Computed values

Pt4Cu3CaO12 in Im-3 by DFT-r2SCAN => formation energy per atom -0.93 eV/atom
Ta2Ni4O9 in P-3c1 by r²SCAN+U => maximum on-site magnetic moment 1.70 μB, μ0M 0.00 T, energy change from FM to the most stable non-FM ordering -7 meV per magnetic atom
Pb2TeSe in R-3m, (10-14) surface by r²SCAN+rVV10 => E_surf 0.36 J/m^2
Sc2MgO in R-3m by DFT-r2SCAN => electrical resistivity due to phonon scattering at 300 K along the least resistive direction 46.08 uOhm cm